Computed values

At the harmonic transition-state theory on r²SCAN+rVV10//rev-vdW-DF2 level, the reaction Mo(PhEt)2* + O* → Mo(cyclo[C(CHCH3)CHCHCHCHCH])(PhEt)* + OH* on Mo(321) precovered with 7.8 O per nm² (1.67 nm² cell, PhEt: ethylbenzene) (remark: the same calculation in rev-vdW-DF2 missed its lab check on clean surfaces' barriers; a pose with a barely broken bond is lower; an adsorbate's ring lies on the surface, and has nearly left its metal; an adsorbed state may be short-lived; the layer rearranges into a higher form than its reference, and a lower one may exist; the barrier may be far too high, as the path may not begin at the reactant's lowest pose; only an estimate, as no saddle converged; may be too fast, as any rise to the separated fragments isn't counted) shows a log10 of the site-normalized forward rate constant in s⁻¹ at unit coverages, 200 °C of -8.3, a log10 of the site-normalized forward rate constant in s⁻¹ at unit coverages, 300 °C of -4.7 and a log10 of the site-normalized forward rate constant in s⁻¹ at unit coverages, 400 °C of -2.1.

According to ωB97X-D3(BJ), SiI$_{3}$OCH$_{3}$ + HI → SiI$_{4}$ + CH$_{3}$OH (gas-phase protonolysis) has a S(TS) − S(separated reactants) at 298 K and 1 bar on the singlet spin surface of -162.1 J/(mol K) and a ΔZPE‡ (singlet, relative to separated reactants) of 12.8 kJ mol⁻¹.